β-SiC, interstitial Ta atom (Ta_{i}), defect charge +3, concentration 1e20 cm⁻³, carrier-phonon scattering not included by HSE06 (partly with r2SCAN force constants) + T-matrix and Boltzmann transport (remark: the same calculation in r2SCAN missed its lab check on dopants that give free carriers; the defect's scattering is probably a little low; from a small supercell, whose images affect the defect strongly; rough, as a distortion around the defect is nearly unstable) → mean phonon-defect scattering rate (2 THz) 9.8 ns⁻¹, mean phonon-defect scattering rate (3 THz) 570 ns⁻¹, mean phonon-defect scattering rate (4 THz) 430 ns⁻¹, mean phonon-defect scattering rate (6 THz) 160 ns⁻¹, mean phonon-defect scattering rate (8 THz) 210 ns⁻¹, mean phonon-defect scattering rate (12 THz) 180 ns⁻¹
wurtzite AlN, interstitial Li atom (Li_{i}), defect charge +1, concentration 1e20 cm⁻³, carrier-phonon scattering not included by PBEsol (partly with r2SCAN force constants) + T-matrix and Boltzmann transport (remark: the same calculation in r2SCAN missed its lab check on dopants that give free carriers; the defect's scattering is probably a little low) → mean phonon-defect scattering rate (2 THz) 0.13 ns⁻¹, mean phonon-defect scattering rate (3 THz) 0.71 ns⁻¹, mean phonon-defect scattering rate (4 THz) 2.4 ns⁻¹, mean phonon-defect scattering rate (6 THz) 19 ns⁻¹, mean phonon-defect scattering rate (8 THz) 81 ns⁻¹, mean phonon-defect scattering rate (12 THz) 80 ns⁻¹
zinc-blende AlAs (space group F-43m), C on Al's site, neutral, 1 unpaired electron, 1e20 defects/cm³ by PBEsol (partly with r2SCAN force constants) + T-matrix and Boltzmann transport (remark: the same calculation in r2SCAN missed its lab check; leaves out scattering by the defect's spin or reorientation; the change in the bonds probably reaches beyond the atoms calculated; from a small supercell, whose images affect the defect strongly) → mean phonon-defect scattering rate (0.5 THz) 0.012 ns⁻¹, mean phonon-defect scattering rate (1 THz) 0.22 ns⁻¹, mean phonon-defect scattering rate (1.5 THz) 1.6 ns⁻¹, mean phonon-defect scattering rate (2 THz) 9.8 ns⁻¹, mean phonon-defect scattering rate (3 THz) 65 ns⁻¹, mean phonon-defect scattering rate (4 THz) 59 ns⁻¹
cubic BN, B-site Al (Al_{B}), charge q = 0, n_def = 1×10²⁰ cm⁻³ by r2SCAN + T-matrix and Boltzmann transport (remark: this method missed its lab check) → mean phonon-defect scattering rate (3 THz) 0.097 ns⁻¹, mean phonon-defect scattering rate (4 THz) 0.34 ns⁻¹, mean phonon-defect scattering rate (6 THz) 2.5 ns⁻¹, mean phonon-defect scattering rate (8 THz) 17 ns⁻¹, mean phonon-defect scattering rate (12 THz) 230 ns⁻¹, mean phonon-defect scattering rate (16 THz) 100 ns⁻¹
cubic C (space group Fd-3m), interstitial F atom (F_{i}), 1 × 10²⁰ cm⁻³ neutral defects, each with 1 unpaired spin by PBEsol (partly with r2SCAN force constants) + T-matrix and Boltzmann transport (remark: the same calculation in r2SCAN missed its lab check; leaves out scattering by the defect's spin or reorientation; from a small supercell, whose images affect the defect strongly; rough, as an atom is too loosely held to be harmonic) → mean phonon-defect scattering rate (4 THz) 0.90 ns⁻¹, mean phonon-defect scattering rate (6 THz) 5.4 ns⁻¹, mean phonon-defect scattering rate (8 THz) 150 ns⁻¹, mean phonon-defect scattering rate (12 THz) 17 ns⁻¹, mean phonon-defect scattering rate (16 THz) 70 ns⁻¹, mean phonon-defect scattering rate (24 THz) 96 ns⁻¹
hexagonal GaN, N-site F (F_{N}), 1×10²⁰ cm⁻³ neutral defects, fluorine relaxed off-site into a vacancy–interstitial-like configuration by HSE06 (partly with r2SCAN force constants) + T-matrix and Boltzmann transport (remark: the same calculation in r2SCAN missed its lab check; rough, as an atom is too loosely held to be harmonic) → mean phonon-defect scattering rate (1 THz) 0.64 ns⁻¹, mean phonon-defect scattering rate (1.5 THz) 6.7 ns⁻¹, mean phonon-defect scattering rate (2 THz) 150 ns⁻¹, mean phonon-defect scattering rate (3 THz) 100 ns⁻¹, mean phonon-defect scattering rate (4 THz) 57 ns⁻¹, mean phonon-defect scattering rate (6 THz) 64 ns⁻¹
rhombohedral zinc indium gallium oxide (ZnInGaO4) (space group R3m), In-site Pt (Pt_{In}), ordered model, q = +1, n_def = 1×10²⁰ cm⁻³, without phonon-carrier scattering by HSE06 (partly with r2SCAN force constants) + T-matrix and Boltzmann transport (remark: the same calculation in r2SCAN missed its lab check on dopants that give free carriers; the defect's scattering is probably a little low; the real, disordered material conducts heat much less well) → mean phonon-defect scattering rate (0.5 THz) 0.014 ns⁻¹, mean phonon-defect scattering rate (1 THz) 0.19 ns⁻¹, mean phonon-defect scattering rate (1.5 THz) 0.94 ns⁻¹, mean phonon-defect scattering rate (2 THz) 2.9 ns⁻¹, mean phonon-defect scattering rate (3 THz) 48 ns⁻¹, mean phonon-defect scattering rate (4 THz) 36 ns⁻¹
α-Al2O3 (space group R-3c), Cu on Al's site, neutral, 2 unpaired electrons, 1e20 defects/cm³ by HSE06 (partly with r2SCAN force constants) + T-matrix and Boltzmann transport (remark: the same calculation in r2SCAN missed its lab check; leaves out scattering by the defect's spin or reorientation) → mean phonon-defect scattering rate (2 THz) 0.20 ns⁻¹, mean phonon-defect scattering rate (3 THz) 1.3 ns⁻¹, mean phonon-defect scattering rate (4 THz) 5.2 ns⁻¹, mean phonon-defect scattering rate (6 THz) 67 ns⁻¹, mean phonon-defect scattering rate (8 THz) 85 ns⁻¹, mean phonon-defect scattering rate (12 THz) 58 ns⁻¹
monoclinic Ga2O3, Ga-site Sn (Sn_{Ga}), octahedral Ga position, defect charge +1, N_defect = 1 x 10^20 cm^-3, carrier scattering of phonons omitted by r2SCAN + T-matrix and Boltzmann transport (remark: this method missed its lab check on dopants that give free carriers; the defect's scattering is probably a little low) → mean phonon-defect scattering rate (1.5 THz) 0.54 ns⁻¹, mean phonon-defect scattering rate (2 THz) 2.3 ns⁻¹, mean phonon-defect scattering rate (3 THz) 15 ns⁻¹, mean phonon-defect scattering rate (4 THz) 36 ns⁻¹, mean phonon-defect scattering rate (6 THz) 27 ns⁻¹
zinc-blende Ge0.5Si0.5, Ge-site Zn (Zn_{Ge}), ordered model, q = -2, n_def = 1×10²⁰ cm⁻³, without phonon-carrier scattering by r2SCAN + T-matrix and Boltzmann transport (remark: this method missed its lab check on dopants that give free carriers; the real, disordered material conducts heat much less well) → mean phonon-defect scattering rate (0.5 THz) 0.0054 ns⁻¹, mean phonon-defect scattering rate (1 THz) 0.084 ns⁻¹, mean phonon-defect scattering rate (1.5 THz) 0.45 ns⁻¹, mean phonon-defect scattering rate (2 THz) 2.0 ns⁻¹, mean phonon-defect scattering rate (3 THz) 36 ns⁻¹, mean phonon-defect scattering rate (4 THz) 28 ns⁻¹
diamond-cubic Ge, substitutional Ta (Ta_{Ge}), q = -1, S = 2/2, without phonon–carrier scattering, n_def = 1×10²⁰ cm⁻³ by r2SCAN + T-matrix and Boltzmann transport (remark: this method missed its lab check on dopants that give free carriers; leaves out scattering by the defect's spin or reorientation) → mean phonon-defect scattering rate (0.5 THz) 0.090 ns⁻¹, mean phonon-defect scattering rate (1 THz) 1.8 ns⁻¹, mean phonon-defect scattering rate (1.5 THz) 21 ns⁻¹, mean phonon-defect scattering rate (2 THz) 170 ns⁻¹, mean phonon-defect scattering rate (3 THz) 71 ns⁻¹, mean phonon-defect scattering rate (4 THz) 16 ns⁻¹
zinc-blende InAs (space group F-43m), Li on In's site, charge -2, no free-carrier scattering, 1e20 defects/cm³ by PBEsol (partly with r2SCAN force constants) + T-matrix and Boltzmann transport (remark: the same calculation in r2SCAN missed its lab check on dopants that give free carriers; the defect's scattering is probably a little low; the change in the bonds probably reaches beyond the atoms calculated; the host's gap nearly or wholly closes in this functional) → mean phonon-defect scattering rate (0.5 THz) 0.37 ns⁻¹, mean phonon-defect scattering rate (1 THz) 18 ns⁻¹, mean phonon-defect scattering rate (1.5 THz) 58 ns⁻¹, mean phonon-defect scattering rate (2 THz) 68 ns⁻¹
MgO (space group Fm-3m), Zn on Mg's site, neutral, 1e20 defects/cm³ by PBEsol (partly with r2SCAN force constants) + T-matrix and Boltzmann transport (remark: the same calculation in r2SCAN missed its lab check) → mean phonon-defect scattering rate (2 THz) 0.43 ns⁻¹, mean phonon-defect scattering rate (3 THz) 4.1 ns⁻¹, mean phonon-defect scattering rate (4 THz) 46 ns⁻¹, mean phonon-defect scattering rate (6 THz) 84 ns⁻¹, mean phonon-defect scattering rate (8 THz) 30 ns⁻¹, mean phonon-defect scattering rate (12 THz) 28 ns⁻¹
beta-Si3N4 (space group P63/m), As on N's site, 6h N site, neutral, As relaxed off the site, 1e20 defects/cm³ by PBEsol (partly with r2SCAN force constants) + T-matrix and Boltzmann transport (remark: the same calculation in r2SCAN missed its lab check; this method makes the pure crystal's conductivity far too high) → mean phonon-defect scattering rate (2 THz) 3.2 ns⁻¹, mean phonon-defect scattering rate (3 THz) 180 ns⁻¹, mean phonon-defect scattering rate (4 THz) 120 ns⁻¹, mean phonon-defect scattering rate (6 THz) 140 ns⁻¹, mean phonon-defect scattering rate (8 THz) 130 ns⁻¹, mean phonon-defect scattering rate (12 THz) 130 ns⁻¹
zinc-blende AlSb, Al-site As (As_{Al}), charge q = 0, n_def = 1×10²⁰ cm⁻³ by r2SCAN + T-matrix and Boltzmann transport (remark: this method missed its lab check) → mean phonon-defect scattering rate (0.5 THz) 0.32 ns⁻¹, mean phonon-defect scattering rate (1 THz) 9.6 ns⁻¹, mean phonon-defect scattering rate (1.5 THz) 170 ns⁻¹, mean phonon-defect scattering rate (2 THz) 73 ns⁻¹, mean phonon-defect scattering rate (3 THz) 45 ns⁻¹
wurtzite ZnO, O-site As (As_{O}), defect charge -1, concentration 1e20 cm⁻³, carrier-phonon scattering not included by HSE06 (partly with r2SCAN force constants) + T-matrix and Boltzmann transport (remark: the same calculation in r2SCAN missed its lab check on dopants that give free carriers; the defect's scattering is probably a little low; the longest shear waves are probably too slow) → mean phonon-defect scattering rate (0.5 THz) 0.064 ns⁻¹, mean phonon-defect scattering rate (1 THz) 1.4 ns⁻¹